Calculated properties

## Cu4SnP4 [P-43m]
PET-MAD-S 1.6 (machine-learned potential) results
volume: 18.2 Å^3/atom

## orthorhombic scandium indium gallium nitride (Sc2In2GaN5) [Imm2]
DFT-LDA results
formation enthalpy: -0.96 eV/atom

## monoclinic PbSi5N8 [Pm], using the GeSi5N8 cell parameters
DFT (PBE) results
calculated bandgap: 1.96 eV

## orthorhombic W-Mo compound WMo [Cmmm]
MACE-MPA-0 (machine-learned potential) results
volume: 15.8 Å^3/atom